- hexagonal tantalum diboride, aluminum substitutional on tantalum (AlTa), 12.5% Al doping: HSE06 density of states within about 0.4 eV of the Fermi level 0.260 states/eV per atom